DFT results

Ruddlesden-Popper Ca3Hf2O7, (001) film at 0% biaxial strain, space group Cmc21, the ideal Ruddlesden-Popper cell's axes a ≤ b / r2SCAN+rVV10 (remark: not checked against measurements) / mean polar displacement of Hf along a: 0.034 Å / mean polar displacement of Hf along b: 0.034 Å / mean polar displacement of Hf along c: 0.000 Å / ionic polarization from formal charges: 12.6 μC/cm²
SrHfO3-based perovskite alloy with 1 Y on the Hf sublattice and 1 F on the O sublattice per 8 formula units, most stable configuration found, fully relaxed, P1 symmetry, pseudocubic a ≤ b ≤ c / PBEsol (remark: not checked against measurements; includes local shifts around the defects) / mean polar displacement of Hf along a: 0.014 Å / mean polar displacement of Hf along b: 0.002 Å / mean polar displacement of Hf along c: 0.006 Å / ionic polarization from formal charges: 1.3 μC/cm²